First-principles data

formula  symmetry  system  theory  remark  transverse ordinary magnetoresistance Δρ/ρ0 (three-axis mean, B × mean free path = 100 T·nm) [%]  transverse ordinary magnetoresistance Δρ/ρ0 (three-axis mean, B × mean free path = 1000 T·nm) [%]  longitudinal orbital magnetoresistance Δρ/ρ at Bℓ = 100 T nm, averaged over three axes [%]  longitudinal orbital magnetoresistance Δρ/ρ at Bℓ = 1000 T nm, averaged over three axes [%]
LuZn2  Imma  r2SCAN structure, axes a < b < c  r²SCAN+SOC + Boltzmann transport with a constant mean free path  not checked against measurements  1.1  27  0.41  9.9
Au₂Ca₅  No. 15  relaxed using the r2SCAN functional, b the shortest axis and a the longest  HSE06 + Boltzmann transport with a constant mean free path  not checked against measurements  5.4  98  3.6  52
CuTi₂  No. 139  cell and coordinates from the r²SCAN meta-GGA  HSE06 + Boltzmann transport with a constant mean free path  not checked against measurements  0.57  25  0.38  14
Bi2Te3-type In2Te3  R-3m  r2SCAN structure  r²SCAN+SOC + Boltzmann transport with a constant mean free path  not checked against measurements; without dispersion, so weakly bound layers or chains may lie too far apart  1.1  62  0.42  14
As₄Rh₆Sr  No. 187  cell and coordinates from the r²SCAN meta-GGA  HSE06 + Boltzmann transport with a constant mean free path  not checked against measurements  1.3  41  0.74  17
ClGa₄La₃  No. 140  cell and coordinates from the r²SCAN meta-GGA  r²SCAN+SOC + Boltzmann transport with a constant mean free path  not checked against measurements  3.0  88  0.63  10
pyrite copper disulfide  -  cell and coordinates from the r²SCAN meta-GGA  LAK + Boltzmann transport with a constant mean free path  not checked against measurements  0.60  18  0.17  2.7
AlY₂  No. 62  crystal structure from r2SCAN, cell edges b, a, c in order of increasing length  PBEsol + Boltzmann transport with a constant mean free path  not checked against measurements  2.0  45  0.76  11
LaMgRh  No. 62  crystal structure from r2SCAN, cell edges b, a, c in order of increasing length  HSE06 + Boltzmann transport with a constant mean free path  not checked against measurements  3.3  56  1.4  25
B₃C₄Lu₄  No. 2  crystal structure from r²SCAN, cell edges a, b, c in order of increasing length  r²SCAN + Boltzmann transport with a constant mean free path  not checked against measurements  1.2  42  0.64  19
Ge₂Ru₂Sr  No. 139  cell and coordinates from the r²SCAN meta-GGA  r²SCAN + Boltzmann transport with a constant mean free path  not checked against measurements  1.2  36  0.16  4.5
BLaPt₂  No. 180  cell and coordinates from the r²SCAN meta-GGA  PBEsol + Boltzmann transport with a constant mean free path  not checked against measurements  1.4  48  0.40  8.7